(100)-oriented Ga2In3Sb5 surface in C2, monoclinic, 10.1 Å thick film | DFT (PBE) (remark: doubtful: it includes the strain energy of another functional's geometry) | surface energy σ: 0.51 J/m^2
LaCeTeI2 in R3m, rhombohedral, 2D slab, 1-layer | DFT (LDA) (remark: doubtful) | E_vac − EF: 4.16 eV
(11-20)-oriented Sn3SeTe2 surface in P-3m1, trigonal, 4.5 Å thick film | DFT (PBEsol) | VBM depth below vacuum: 4.68 eV
(100)-oriented Al2GaCa3Sb surface in Imm2, orthorhombic, 6.5 Å thick film | DFT (PBE) | electronic density of states near the Fermi level (within about 0.2 eV): 0.436 states/eV per atom
(110)-oriented CoFe2V surface in P4/mmm, tetragonal, 8.1 Å thick film | PW91 (remark: doubtful) | electronic density of states near the Fermi level (within about 0.2 eV): 0.974 states/eV per atom | spin polarization near EF: -54.91 % | largest on-site spin moment: 2.275 Bohr magnetons
PbSn4GeTe6 in C2/m, monoclinic | PET-OMat-S (machine-learned potential) | bulk elastic modulus: 37 GPa
InGaAsP in Pmc21, (010) surface, 14.3 Å film | PET-OMat-S (machine-learned potential) | surface energy σ: 0.49 J/m^2
In2SeS in P-3m1, trigonal | SevenNet-l3i5 (machine-learned potential) (remark: doubtful: it includes the strain energy of another functional's geometry) | enthalpy of formation: -0.51 eV/atom
bcc Fe in Im-3m, cubic | AM05 | magnetic moment: 2.12 Bohr magnetons per atom; vs measured: saturation moment per atom = 2.2 μB (bcc)
NiPdSi in P3m1, trigonal | SevenNet-0 (machine-learned potential) (remark: without LO-TO splitting) | maximum zone-center phonon frequency (no LO-TO splitting): 340 1/cm
(010)-oriented WHfO4 surface in Cmmm, orthorhombic, 3.5 Å thick film | DFT (PBE) | E_vac − EF: 4.51 eV
Cs3K9Zn2Se8 in Cm | PET-OMat-S (machine-learned potential) | bulk elastic modulus: 17 GPa